MoHfSi (P-62m, #189), (10-10) slab, slab thickness = 6.1 Å by HSE06 → WF 4.03 eV